Calculated properties

We ran r2SCAN meta-GGA on Be-substituted 4H-SiC (P63mc, 6.25% of C atoms replaced, dopant density 3.0×10²¹ cm⁻³) (periodic array of neutral dopants, site beside 4 Si (quasi-cubic), at the undoped r2SCAN lattice, a competing form, moved to the site beside 4 Si (hexagonal), site symmetry 3m) (remark: not checked against measurements) and found that its energy above the ground-state defect configuration with 3m site symmetry is 0.02 eV, its mean radius R_1 of the first coordination shell of Be is 2.030 angstrom, its smallest first-neighbour distance around beryllium is 1.976 angstrom, its largest first-shell Be–neighbor separation is 2.048 angstrom, its off-site displacement of the beryllium atom is 0.09 angstrom and its total moment μ_tot per dopant is 0.63 μB.